Calculated properties

At the hybrid DFT (HSE06) level, Rhᵢ in monoclinic HfO₂ (charge 0, spin 1/2, about C1 symmetry, nucleus: Rh with 5 O at 2.11 to 2.44 Å and 2 Hf at 2.46 to 2.52 Å, part of the defect and with the most spin) (remark: transition-metal guests' couplings missed their lab check; this charge is never the stable one; the orbital term is left out, and may be large) shows a smallest-magnitude principal value of the ¹⁰³Rh hyperfine tensor of 81.1 MHz, a second-largest-magnitude principal value of the ¹⁰³Rh hyperfine tensor of 88.8 MHz, a rhodium-103 principal hyperfine constant largest in magnitude of 159 MHz and a core-polarization part of the isotropic ¹⁰³Rh hyperfine coupling of 16.5 MHz.